DFT results

We ran r2SCAN+rVV10 on the band of the antisymmetric deformation of CH3 bonded to Si (6 modes per cell) at the reacting site before the step O-SiMe3* + ZrCp(NMe2)3 → O-Zr(C5H5)(NMe2)2* + SiMe3(NMe2) (earlier: SiMe3(NMe2) binds at O-H and loses NMe2 as HNMe2) on OH-terminated α-cristobalite SiO<sub>2</sub>(101) with 4.9 single Si-OH groups per nm² (slab model with a cell area of 1.6 nm²) (remark: such values missed their lab check in r2SCAN+rVV10) and found that its ν̃_harm of the band's lowest-wavenumber component is 1434 cm^-1, its ν̃_harm of the band's highest-wavenumber component is 1465 cm^-1, its harmonic frequency (E ⊥ surface) is 1460 cm^-1 and its ν̃_harm for in-plane polarised light is 1449 cm^-1.